Computed values

compound, case, method, remark, μ_Co in the PAW sphere at defect charge state q = -4 [Bohr magnetons]
tetragonal zirconia, substitutional Co impurity at the Zr site (Co_Zr), r2SCAN meta-GGA, a lower state may be missing; this charge state isn't settled, 1.50